DFT results

rhombohedral Cd1 Hf1 O3 [No. 161] by SevenNet-0+D3(BJ) (machine-learned potential) -> bulk modulus B0 170 GPa
trigonal Bi2 Sb2 Sn1 Te7 [No. 156], +2.4% equibiaxial strain in (0001) by rev-vdW-DF2 -> a-axis length 4.500 Å, c lattice constant 23.33 Å, crystal density 6.793 g cm⁻³, mean nearest-neighbour (NN) spacing 3.122 Å, min. Bi–1NN distance 3.105 Å, distance from bismuth to the furthest atom in its first coordination sphere 3.289 Å
PbBr2 [P42/mnm], +1% biaxial strain in the (001) plane by DFT (PBEsol) -> a-axis length 7.120 Å, c lattice constant 4.458 Å, crystal density 5.393 g cm⁻³, mean nearest-neighbour (NN) spacing 3.008 Å, min. Br–1NN distance 3.008 Å, distance from bromine to the furthest atom in its first coordination sphere 3.015 Å [expt.: unstrained PbBr2 (orthorhombic, Pnma): density = 6.69 g/cm³ (298 K)]
rhombohedral Al1 In1 N2 [No. 160], uniaxial strain ε = +0.8% along [0001] by DFT (PBE) -> a-axis length 3.326 Å, c lattice constant 33.40 Å, crystal density 5.287 g cm⁻³, mean nearest-neighbour (NN) spacing 1.992 Å, min. Al–1NN distance 1.877 Å, distance from aluminum to the furthest atom in its first coordination sphere 2.011 Å
LaYLu2O6 [Pm], -2% uniaxial strain along [100] by DFT (PBE) -> me* 0.59 m_e
rhombohedral Ga2 In1 N3 [No. 146], -1.2% equibiaxial strain in (0001) by DFT (PBE) -> average volume per atom 12.9 Å3/atom
monoclinic Al2 Mg3 N4 [No. 15], +3% equibiaxial strain in (100) by DFT-LDA (remark: doubtful) -> hole effective mass (harmonic mean over directions) 0.702 m_e
YHF2 [P4/mmm] by DFT (PBE) -> ΔHf -2.84 eV per atom
tetragonal Co1 Ni1 Si4 [No. 129] by PET-OMat-S (machine-learned potential) -> average volume per atom 13.0 Å3/atom
trigonal Al1 Cu2 Ga1 O4 [No. 164], -3% (0001) biaxial strain, out-of-plane dimension fixed by DFT (PBEsol) (remark: doubtful) -> hole effective mass (harmonic mean over directions) 4.106 m_e
Hf3SSe5 [R3], -0.5% biaxial strain in the (0001) plane by rev-vdW-DF2 -> calculated energy gap 0.36 eV
tetragonal Cr1 Mo1 Ni2 [No. 123], -1.2% equibiaxial strain in (001) by DFT (PBE) (remark: doubtful) -> a-axis length 2.520 Å, c lattice constant 7.603 Å, crystal density 9.124 g cm⁻³, mean nearest-neighbour (NN) spacing 2.513 Å, min. Mo–1NN distance 2.520 Å, distance from molybdenum to the furthest atom in its first coordination sphere 2.704 Å
rhombohedral Co1 O1 Pt1 Se1 [No. 160], -0.8% equibiaxial strain in (0001) by DFT (PBEsol) -> average volume per atom 13.3 Å3/atom
Pb2ZrSnO6 [Pmm2] by HSE06@PBE -> calculated energy gap 3.43 eV
tetragonal Fe1 Li1 P1 [No. 129], uniaxial strain ε = +3% along [001] by r2SCAN meta-GGA -> average volume per atom 13.4 Å3/atom
CaCdBiF [P4/nmm] by PET-MAD-S 1.6 (machine-learned potential) -> elastic stiffness coefficient c44 21.91 GPa, Poisson's ratio from the Hill-averaged bulk and shear moduli 0.311, longitudinal sound speed in the polycrystalline material 3.264 km/s, polycrystalline transverse sound velocity 1.708 km/s, Debye temperature (elastic) 200.8 K
tetragonal Ca3 Fe2 O6 [No. 139] by rigid-ion Morse (force field) -> elastic stiffness coefficient c44 43.02 GPa, Poisson's ratio from the Hill-averaged bulk and shear moduli 0.328, longitudinal sound speed in the polycrystalline material 7.031 km/s, polycrystalline transverse sound velocity 3.556 km/s, Debye temperature (elastic) 513.5 K
trigonal Al1 As1 Ga1 Sb1 [No. 156], +2% equibiaxial strain in (0001) by PBE+D4 -> calculated energy gap 0.15 eV
trigonal Au2 Cu1 Sn3 [No. 164], uniaxial strain ε = -0.75% along [0001] by DFT (PBEsol) -> average volume per atom 21.0 Å3/atom
I2 Mn1, sheet, using the MgI2 cell parameters by DFT (PBEsol) -> ionization potential 5.42 eV
monoclinic Au1 Co1 Ni2 Si4 [No. 6], -3% equibiaxial strain in (001) by GFN1-xTB (tight binding) (remark: doubtful: it relaxed to a cell whose proportions differ from the given one's by over 8%) -> average volume per atom 14.0 Å3/atom
monoclinic Ge1 N4 Si1 Sn1 [No. 6], -2.4% equibiaxial strain in (100) by DFT (PBEsol) -> E_strained − E_unstrained 12.62 meV/atom, average in-plane stress (tensile positive) -6.534 GPa
monoclinic Ge2 Se1 Te1 [No. 8] by PET-OMat-S (machine-learned potential) -> average volume per atom 26.3 Å3/atom
orthorhombic O2 Si1 [No. 70], +1% [100] uniaxial strain, lateral dimensions fixed by non-SCC DFTB (tight binding) -> E_strained − E_unstrained 0.798 meV/atom, applied uniaxial stress (σ > 0 for tension) 1.958 GPa